LDA gives a freestanding sheet of LiBiCl4 [C2/m] (2 layers thick) a cleaving energy of 0.16 J/m2.

r²SCAN+rVV10 predicts that PtCoNi6 [P4/mmm] has a magnetic moment of 0.88 μB per atom.

GGA-PBEsol gives the (010) surface of HfTaNbC3 [Imm2] (4.5 Å film) a mean nearest-neighbour (NN) spacing of 2.159 Å, a film thickness (nucleus to nucleus) of 2.308 Å and a minimum distance between any two atoms of 2.105 Å.

GGA-PBE gives a (110)-oriented surface of Ti2TaWN2 [P4mm] (slab thickness = 4.3 Å) an E_vac − EF of 3.75 eV.

r²SCAN predicts that ZrScAg5Hg [Amm2] has an electronic DOS in a window of about ±0.4 eV centered on the Fermi energy of 0.645 states/eV per atom and an alloy formation enthalpy from the P-6m2 parent compounds ZrScHg6 and ZrScAg6 of -17.82 meV/atom.

r²SCAN gives B4Al4P6SbAs [Imm2] (remark: doubtful: the gap is so narrow that the bands may be inverted) an effective mass of electrons of 0.51 mₑ.

HSE06@PBE predicts that a (100)-oriented surface of tetragonal HfO2 (slab thickness = 7.1 Å) has a calculated VBM–CBM gap of 5.59 eV. Measurements on bulk HfO2 (amorphous) find a band gap of 5.7 eV (electron energy loss spectroscopy).

PBE+D4 gives a freestanding sheet of AlB2N3 an E_vac − E_CBM of 1.40 eV.